* cubic zinc(II) sulfide: GW (G0W0@PBE) calculated minimum direct energy gap 3.129 eV [lab value: band gap 3.6 eV (sphalerite, at Γ)]
* Sc₄InAlN₆ in C2/m, [001] axis strained uniaxially by +2%: PBE0 calculated minimum direct energy gap 2.897 eV
* MgCdHg₂Te₄ in Pmm2, [001] axis strained uniaxially by -0.75%: HSE06@PBE calculated minimum direct energy gap 0.993 eV
* SrBiO3 in P21/c, +1.5% biaxial strain in the (001) plane: GGA-PBEsol calculated minimum direct energy gap 0.962 eV